According to ωB97M-V/SMD//B3LYP-D4, the aqueous oxidation of the Si-As bond of SiF3-AsH2 (a cluster model of arsenic-doped silicon) by peracetic acid (reactants plus 3 explicit H2O, etchant conc. 1 M, multistep oxidative route) (remark: this method missed its lab check) has an overall free-energy barrier ΔG‡ (25 °C, largest climb from the reactants or any earlier minimum) of 68.6 kJ mol⁻¹, a log10 of the pseudo-first-order Eyring rate constant per bond in s⁻¹ at 25 °C and 1 mol/L etchant of 0.8 and a dilute-limit log k at 25 °C (k = second-order Eyring rate constant per bond in M⁻¹ s⁻¹) of 0.8. At the ωB97M-V/SMD//B3LYP-D4 level, the reaction of the OH⁻ anion with InF2(H2O)–NHIn(OH)2(H2O) (model compound for InN) that cleaves the In–N linkage in water (explicit solvation by 3 extra waters, 1 molar etchant, hydrolytic mechanism) (remark: this method missed its lab check; the metal has fewer neighbors than in many solids, so may react far more easily than its film; the metal may hold too few waters; ωB97M-V's barriers on metals are below measured ones; forms with a further bridge, which can be much lower, were left out) shows an overall free-energy barrier ΔG‡ (25 °C, largest climb from the reactants or any earlier minimum) of 62.9 kJ mol⁻¹ and a log10 of the pseudo-first-order Eyring rate constant per bond in s⁻¹ at 25 °C and 1 mol/L etchant of 1.8. According to ωB97M-V/SMD//B3LYP-D4, the reaction of H3PO4 with TaO(OH)2–OTaO(OH)2 (model compound for Ta2O5) that cleaves the Ta–O linkage in aqueous solution (explicit solvation by 4 further H2O, 1 mol dm⁻³ etchant, mechanism in which the metal first coordinates the new ligand) (remark: this method missed its lab check; the metal has fewer neighbors than in many solids, so may react far more easily than its film; the metal may hold too few waters; ωB97M-V's barriers on metals are below measured ones; forms with a further bridge, which can be much lower, were left out) has an overall free-energy barrier ΔG‡ (25 °C, largest climb from the reactants or any earlier minimum) of 63.1 kJ mol⁻¹ and a log10 of the pseudo-first-order Eyring rate constant per bond in s⁻¹ at 25 °C and 1 mol/L etchant of 1.7. According to PBE0-D3(BJ)/SMD//B3LYP-D4, the aqueous cleavage of the Si-C bond of SiF3-CH2OH (a cluster model of a low-k film, as made or after a plasma) by OH⁻ (1 M etchant, 3 more waters treated explicitly, associative channel) (remark: this method missed its lab check) has an overall free-energy barrier ΔG‡ (25 °C, largest climb from the reactants or any earlier minimum) of 135.8 kJ mol⁻¹ and a log10 of the pseudo-first-order Eyring rate constant per bond in s⁻¹ at 25 °C and 1 mol/L etchant of -11.0. At the r²SCAN-D4/SMD//B3LYP-D4 level, Si–H bond scission in SiH2(OH)-H by F⁻(aq) (1 M etchant, 3 more waters treated explicitly, associative channel) (remark: this method missed its lab check) shows an overall free-energy barrier ΔG‡ (25 °C, largest climb from the reactants or any earlier minimum) of 75.5 kJ mol⁻¹ and a log10 of the pseudo-first-order Eyring rate constant per bond in s⁻¹ at 25 °C and 1 mol/L etchant of -0.4. At the ωB97M-V/C-PCM//B3LYP-D4 level, aqueous-phase Ge–O bond scission by HF + H3O⁺ in the GeO2 model cluster Ge(OGeH3)(OH)2-OGeH3 (associative mechanism, not the lowest pathway located, 3 additional explicit waters, preformed etchant complex at 1 mol/L) (remark: this method missed its lab check) shows an overall free-energy barrier ΔG‡ (25 °C, largest climb from the reactants or any earlier minimum) of 40.5 kJ mol⁻¹. At the r²SCAN-D4/SMD//B3LYP-D4 level, the Si–Si bond-breaking reaction in H2O solution between the HF2⁻ anion and the SiH-Si backbond of the H-saturated Si9 single-dimer cluster representing the Si(100) surface (microsolvated by 3 extra waters, 1 mol/L etchant, associative route, not the most favorable path found) (remark: this method missed its lab check; rough, as a constrained structure stands in for a saddle) shows an overall free-energy barrier ΔG‡ (25 °C, largest climb from the reactants or any earlier minimum) of 96.7 kJ mol⁻¹. At the ωB97M-V/C-PCM//B3LYP-D4 level, Si-Ge bond oxidation by H2O2 + F⁻ (aqueous, SiGe cluster model Si(OH)3-GeH3) (3 additional explicit water molecules, 1 M preassociated etchant, stepwise oxidation) (remark: this method missed its lab check; ωB97M-V's barriers for Ge and SiGe are far above those from measured etch rates) shows an overall free-energy barrier ΔG‡ (25 °C, largest climb from the reactants or any earlier minimum) of 49.5 kJ mol⁻¹ and a log10 of the per-bond transition state theory rate in s⁻¹ at 25 °C with 1 M preformed etchant complex of 4.1. At the PBE0-D3(BJ)/SMD//B3LYP-D4 level, the reaction of the OH⁻ anion with Sc(OH)F(H2O)–OSc(OH)2(H2O) (model compound for Sc2O3) that cleaves the Sc–O linkage in water (explicit solvation by 3 extra waters, 1 molar etchant, hydrolytic mechanism) (remark: this method missed its lab check; the metal has fewer neighbors than in many solids, so may react far more easily than its film; the metal may hold too few waters; ωB97M-V's barriers on metals are below measured ones; forms with a further bridge, which can be much lower, were left out) shows an overall free-energy barrier ΔG‡ (25 °C, largest climb from the reactants or any earlier minimum) of 35.1 kJ mol⁻¹ and a log10 of the pseudo-first-order Eyring rate constant per bond in s⁻¹ at 25 °C and 1 mol/L etchant of 6.6. At the r²SCAN-D4/SMD//B3LYP-D4 level, the aqueous cleavage of the Si-Si bond of Si(OSiH3)(SiH3)(OH)-SiH3 (a cluster model of silicon with oxygen) by F⁻ (microsolvated by 3 extra waters, 1 mol/L etchant, associative route, not the most favorable path found) (remark: this method missed its lab check; rough, as a constrained structure stands in for a saddle) shows an overall free-energy barrier ΔG‡ (25 °C, largest climb from the reactants or any earlier minimum) of 41.9 kJ mol⁻¹. At the PBE0-D3(BJ)/SMD//B3LYP-D4 level, the Si–F bond-breaking reaction of Si(OH)3-F with water in the aqueous phase (6 additional explicit water molecules, pure water, associative pathway, not the lowest one found) (remark: this method missed its lab check) shows an overall free-energy barrier ΔG‡ (25 °C, largest climb from the reactants or any earlier minimum) of 72.8 kJ mol⁻¹. At the ωB97M-V/C-PCM//B3LYP-D4 level, the aqueous cleavage of the Si-H bond of SiH3-H by OH⁻ with N(CH3)4⁺ (associative reaction path, 1 M etchant as a preformed complex, 3 added explicit waters) (remark: this method missed its lab check; rough, as its top isn't a saddle) shows an overall free-energy barrier ΔG‡ (25 °C, largest climb from the reactants or any earlier minimum) of 48.4 kJ mol⁻¹ and a log10 of the per-bond transition state theory rate in s⁻¹ at 25 °C with 1 M preformed etchant complex of 4.3. At the ωB97M-V/C-PCM//B3LYP-D4 level, Ge-Si bond oxidation in an aqueous medium with HO2⁻ as the oxidant (SiGe represented by a Ge(GeH3)(SiH3)(OH)-SiH3 cluster) (with 3 more explicit water molecules and 1 mol dm⁻³ etchant, oxidation in more than one step, not the most favourable route found) (remark: this method missed its lab check; ωB97M-V's barriers for Ge and SiGe are far above those from measured etch rates) shows an overall free-energy barrier ΔG‡ (25 °C, largest climb from the reactants or any earlier minimum) of 30.1 kJ mol⁻¹. According to r²SCAN-D4/SMD//B3LYP-D4, H3O⁺-mediated Si–N hydrolysis in the SiN_x cluster model SiF3-NHSiH3 in aqueous acid (1 M etchant, 2 more waters treated explicitly, associative channel) (remark: this method missed its lab check; ωB97M-V's Si-N barriers are far below those from measured etch rates) has an overall free-energy barrier ΔG‡ (25 °C, largest climb from the reactants or any earlier minimum) of 52.3 kJ mol⁻¹ and a log10 of the pseudo-first-order Eyring rate constant per bond in s⁻¹ at 25 °C and 1 mol/L etchant of 3.6. At the ωB97M-V/C-PCM//B3LYP-D4 level, the aqueous cleavage of the Si-O bond of Si(OSiH3)3-OH (a cluster model of SiO2) by water (helped by HF) (3 further explicit waters, etchant at 1 mol/L, an alternative to the lowest path found, associative path) (remark: this method missed its lab check) shows an overall free-energy barrier ΔG‡ (25 °C, largest climb from the reactants or any earlier minimum) of 93.3 kJ mol⁻¹. According to ωB97M-V/SMD//B3LYP-D4, the reaction in which HF2⁻ cleaves the Zr–N bond of Zr(OH)3-NHZr(OH)3, a model fragment of an oxidised zirconium nitride surface, in an aqueous medium (explicit solvation by 3 further H2O, 1 mol dm⁻³ etchant, mechanism in which the metal first coordinates the new ligand) (remark: this method missed its lab check; the metal has fewer neighbors than in many solids, so may react far more easily than its film; the metal may hold too few waters; ωB97M-V's barriers on metals are below measured ones; forms with a further bridge, which can be much lower, were left out) has an overall free-energy barrier ΔG‡ (25 °C, largest climb from the reactants or any earlier minimum) of 65.0 kJ mol⁻¹ and a log10 of the pseudo-first-order Eyring rate constant per bond in s⁻¹ at 25 °C and 1 mol/L etchant of 1.4. According to r²SCAN-D4/SMD//B3LYP-D4, the aqueous cleavage of the Si-Si bond of Si(OH)3-SiH(SiH3)2 (a cluster model of silicon) by HF (3 further explicit waters, etchant at 1 mol/L, associative path) (remark: this method missed its lab check) has an overall free-energy barrier ΔG‡ (25 °C, largest climb from the reactants or any earlier minimum) of 57.3 kJ mol⁻¹ and a log10 of the pseudo-first-order Eyring rate constant per bond in s⁻¹ at 25 °C and 1 mol/L etchant of 2.8. At the ωB97M-V/C-PCM//B3LYP-D4 level, the cleavage of the Ga–O bond in the Ga(OH)2(H2O)–OZn(OH)(H2O)2 cluster (a model of In, Ga, Zn or Sn oxide, e.g. IGZO or ITO) by aqueous HCl (extra explicit H2O: 3, etchant: 1 mol/L, preassociated, pathway: metal binds incoming ligand first) (remark: this method missed its lab check; the metal has fewer neighbors than in many solids, so may react far more easily than its film; the metal may hold too few waters; ωB97M-V's barriers on metals are below measured ones; forms with a further bridge, which can be much lower, were left out) shows an overall free-energy barrier ΔG‡ (25 °C, largest climb from the reactants or any earlier minimum) of 56.0 kJ mol⁻¹ and a log10 of the per-bond transition state theory rate in s⁻¹ at 25 °C with 1 M preformed etchant complex of 3.0. According to PBE0-D3(BJ)/SMD//B3LYP-D4, the reaction of the HF2⁻ anion with SiH2(OH)–SnH3 (model compound for SiGeSn) that cleaves the Si–Sn linkage in water (3 added explicit waters, c(etchant) = 1 mol/L, direct no-adduct path instead of the lowest path located) (remark: this method missed its lab check) has an overall free-energy barrier ΔG‡ (25 °C, largest climb from the reactants or any earlier minimum) of 56.7 kJ mol⁻¹. According to ωB97M-V/SMD//B3LYP-D4, Si-O bond cleavage in Si(OH)F2-OH by HF in aqueous solution (microsolvated by 3 extra waters, 1 mol/L etchant, associative route, not the most favorable path found) (remark: this method missed its lab check; the vibrations don't confirm a saddle) has an overall free-energy barrier ΔG‡ (25 °C, largest climb from the reactants or any earlier minimum) of 40.0 kJ mol⁻¹. At the PBE0-D3(BJ)/SMD//B3LYP-D4 level, the aqueous cleavage of the Ge-O bond of GeH2(GeH3)-OH (a cluster model of germanium) by water (3 further explicit waters, in pure water, associative path) (remark: this method missed its lab check) shows an overall free-energy barrier ΔG‡ (25 °C, largest climb from the reactants or any earlier minimum) of 97.1 kJ mol⁻¹ and a log10 of the reaction rate per bond in 1/s from the Eyring equation for pure water at 25 °C of -4.2. According to LC-ωPBE-D3(BJ)/SMD//B3LYP-D4, the reaction in which HF2⁻ cleaves the Ge–N bond of GeF3-NH2, a model fragment of an oxidised germanium nitride surface, in an aqueous medium (microsolvated by 3 extra waters, 1 mol/L etchant, associative route, not the most favorable path found) (remark: this method missed its lab check; rough, as a constrained structure stands in for a saddle) has an overall free-energy barrier ΔG‡ (25 °C, largest climb from the reactants or any earlier minimum) of 91.8 kJ mol⁻¹. At the ωB97M-V/C-PCM//B3LYP-D4 level, the reaction of HF with AlF2(H2O)–OAl(OH)2(H2O) (model compound for Al2O3) that cleaves the Al–O linkage in aqueous solution (explicit solvation by 3 further H2O, 1 mol dm⁻³ etchant, mechanism in which the metal first coordinates the new ligand) (remark: this method missed its lab check; the metal has fewer neighbors than in many solids, so may react far more easily than its film; the metal may hold too few waters; ωB97M-V's barriers on metals are below measured ones; forms with a further bridge, which can be much lower, were left out) shows an overall free-energy barrier ΔG‡ (25 °C, largest climb from the reactants or any earlier minimum) of 34.0 kJ mol⁻¹ and a log10 of the pseudo-first-order Eyring rate constant per bond in s⁻¹ at 25 °C and 1 mol/L etchant of 6.8. At the PBE0-D3(BJ)/SMD//B3LYP-D4 level, the oxidation of SiF3-CH2SiH3 at its Si-C bond by HO2⁻ ion in water (cluster model of SiC or SiCO) (reactants plus 3 explicit H2O, etchant conc. 1 M, multistep oxidative route) (remark: this method missed its lab check) shows a free energy of activation ΔG_act (25 °C, max. rise from reactants or any prior minimum, even off-path) of 122.5 kJ mol⁻¹ and a log10 of the pseudo-first-order Eyring rate constant per bond in s⁻¹ at 25 °C and 1 mol/L etchant of -8.7.